Calculated properties

BaCdPb (P6₃/mmc) by WC (remark: doubtful: it relaxed to a cell whose proportions differ from the given one's by over 8%) => E_form -0.50 eV atom⁻¹
Ti₂WRu (Fm-3m) by r2SCAN+rVV10 => E_form -0.29 eV atom⁻¹
Ag₅Sn₂ (P4/mmm) by OFR2 (remark: doubtful: it includes the strain energy of another functional's geometry) => E_form 0.08 eV atom⁻¹
Sr2ZrMnO6 (Fm-3m) by HSE (remark: not the ground state) => E_form -2.86 eV atom⁻¹
YInN₂ (I4₁/amd) by LDA (remark: doubtful: it includes the strain energy of another functional's geometry) => E_form -1.05 eV atom⁻¹
Sn₂SiGeO₈ (I-4m2) by rVV10 => E_form -1.91 eV atom⁻¹
LaCuBi₂ (P4/nmm) by vdW-DF-cx (remark: doubtful: it includes the strain energy of another functional's geometry) => E_form -0.59 eV atom⁻¹
CaLaAgGa (F-43m) by r²SCAN => E_form -0.46 eV atom⁻¹
Cu3Te2 (P-3m1) by LDA => E_form 0.20 eV atom⁻¹
V₃HfCN₃ (I4mm) by HSE => E_form -1.00 eV atom⁻¹
Ca₄Au₂AsP (P2/m) by r²SCAN => E_form -1.05 eV atom⁻¹
Ga₂AlP₂Sb (I-4m2) by LDA (remark: doubtful: it includes the strain energy of another functional's geometry) => E_form -0.32 eV atom⁻¹